crystal, space group, method, result
intermetallic HfZr2, P6/mmm, DFT (PBEsol), constant-volume pressure rise per kelvin at 300 K from DFT-PBEsol 2.32 MPa/K
Ti3NbCN3, R3m, DFT (PBEsol), constant-volume pressure rise per kelvin at 300 K from DFT-PBEsol 6.17 MPa/K
intermetallic ZrNb, P4/mmm, DFT (PBEsol), constant-volume pressure rise per kelvin at 300 K from DFT-PBEsol 1.92 MPa/K; absolute value of the thermal pressure coefficient at 300 K (PBEsol) 1.92 MPa/K
anti-CdI2-type Ta2C, -, DFT (PBEsol), constant-volume pressure rise per kelvin at 300 K from DFT-PBEsol 3.41 MPa/K; magnitude of the average linear CTE at 300 K from PBEsol 4.2 ppm/°C
ε-ZrH2, I4/mmm, DFT (PBEsol), constant-volume pressure rise per kelvin at 300 K from DFT-PBEsol 2.35 MPa/K; magnitude of the average linear CTE at 300 K from PBEsol 6.2 ppm/°C
zinc palladium platinum oxide (ZnPdPt2O6), Cmmm, DFT (PBEsol), constant-volume pressure rise per kelvin at 300 K from DFT-PBEsol 3.84 MPa/K; magnitude of the average linear CTE at 300 K from PBEsol 6.1 ppm/°C
lanthanum rhenium silicide (LaRe2Si2), Imma, DFT (PBEsol), constant-volume pressure rise per kelvin at 300 K from DFT-PBEsol 2.71 MPa/K; magnitude of the average linear CTE at 300 K from PBEsol 6.1 ppm/°C
hafnium niobium tin carbide (HfNb4SnC4), R-3m, DFT (PBEsol), constant-volume pressure rise per kelvin at 300 K from DFT-PBEsol 3.72 MPa/K